Ta2Pd3RhAl2 [I4mm] | r²SCAN | density of states within about 0.4 eV of the Fermi level: 0.499 states/eV per atom | highest zone-centre vibration of the computed cell: 345.0 cm⁻¹ | energy of mixing from TaRh2Al and TaPd2Al in the P4/mmm structure: -5.806 meV/atom
TaVPt2 [P4/mmm] | TM | density of states within about 0.4 eV of the Fermi level: 0.727 states/eV per atom | energy of mixing from VPt and TaPt in the P4/mmm structure: -10.33 meV/atom
AlB2-type hafnium diboride | GGA-PBEsol | density of states within about 0.4 eV of the Fermi level: 0.095 states/eV per atom | Drude plasma energy (mean over directions): 4.722 eV | Drude plasma energy (in the basal plane): 4.789 eV | Drude plasma energy (along c): 4.585 eV | resistivity times mean free path, ρλ (mean over directions): 21.67 10⁻¹⁶ Ω m² | resistivity times mean free path, ρλ (in the basal plane): 21.06 10⁻¹⁶ Ω m²
Mg2Ta2IBr7 [Cm] | LDA | density of states within about 0.4 eV of the Fermi level: 0.405 states/eV per atom
ordered Sr0.75Ca0.25RhSn [I4mm] | GGA-PBEsol | density of states within about 0.4 eV of the Fermi level: 0.687 states/eV per atom | shear modulus (Hill average): 28.74 GPa | Young's modulus (Hill average): 73.04 GPa | highest zone-centre vibration of the computed cell: 199.9 cm⁻¹ | energy of mixing from SrRhSn and CaRhSn in the P4/nmm structure: 2.823 meV/atom | Poisson's ratio (Hill average): 0.271
FeIr3 [P4/mmm] | BLYP | density of states within about 0.4 eV of the Fermi level: 1.127 states/eV per atom | largest spin moment on one atom: 2.816 μB
Hf2ScCu3Al6 [C2/m] | WC | density of states within about 0.4 eV of the Fermi level: 0.407 states/eV per atom
Fe2CoNi5 [P2/m] | GGA-PBEsol | density of states within about 0.4 eV of the Fermi level: 0.926 states/eV per atom | spin polarisation near the Fermi level: -50.32 % | shear modulus (Hill average): 109.5 GPa | Young's modulus (Hill average): 282.7 GPa | highest zone-centre vibration of the computed cell: 290.2 cm⁻¹ | largest spin moment on one atom: 2.726 μB
Ta3NbNi2 [Amm2] | r²SCAN | density of states within about 0.4 eV of the Fermi level: 0.854 states/eV per atom | highest zone-centre vibration of the computed cell: 239.6 cm⁻¹ | energy of mixing from Ta2Ni and Nb2Ni in the Fmmm structure: 0.210 meV/atom
La3Y2LuSb3Bi3 [Cm] | r²SCAN | density of states within about 0.4 eV of the Fermi level: 0.125 states/eV per atom
ordered ZrTe2Se0.5S0.5 [Pm] | rVV10 (remark: doubtful: this method may have relaxed the cell to another structure than the given one) | density of states within about 0.4 eV of the Fermi level: 0.267 states/eV per atom | highest zone-centre vibration of the computed cell: 277.8 cm⁻¹
Hf3MoGa2 [P2/m] | r²SCAN+SOC | density of states within about 0.4 eV of the Fermi level: 0.337 states/eV per atom